{"compound": "SmCoO3", "space_group": "Pnma", "method": "r2SCAN+U", "bulk elastic modulus [GPa]": 208}
{"compound": "magnesium gallium oxide MgGa5O8", "space_group": "F-43m", "method": "DFT (r2SCAN)", "volume-normalised absorption cross-section of a small spherical particle in water over 400–700 nm [μm²/μm³]": 10, "volume-normalised absorption cross-section of a small spherical particle in water over 700–1350 nm [μm²/μm³]": 23}
{"compound": "SrHf2Pt2 intermetallic", "space_group": "I4/mmm", "method": "DFT (r2SCAN)", "450 nm reflectance [%]": 42, "550 nm reflectance [%]": 38, "633 nm reflectance [%]": 43, "650 nm reflectance [%]": 45}
{"compound": "YPt2Zn3 intermetallic", "space_group": "Immm", "method": "DFT (r2SCAN)", "ε″ (interband, 0.5 eV)": 101, "ε″ (interband, 0.75 eV)": 84, "ε″ (interband, 1 eV)": 49, "ε″ (interband, 1.25 eV)": 30, "ε″ (interband, 1.5 eV)": 22, "ε″ (interband, 2 eV)": 14}